1. non-crystalline InGaZnO$_4$ formed by cooling at 3 kelvin per picosecond, In atom (with a share of the trapped electrons; neighbours O at 2.14, 2.31 and 2.35 Å; nearest metal Zn at 2.77 Å; 2.56 Å from the defect) at interstitial H (charge -1; as a hydroxyl; nearest metals Ga at 2.4 Å, In at 2.6 Å, Ga at 2.7 Å, Ga at 2.9 Å and Zn at 3.1 Å): r2SCAN ΔSCF (remark: not checked against measurements; a learned potential made the glass; metals trap two of the electrons, and in HSE06 such forms are almost never as stable as charge +1; without the cell's charged background, about 0.2 eV higher per unit of positive charge) In 3d XPS binding energy shift vs. the mean over In atoms in the defect-free film -0.15 eV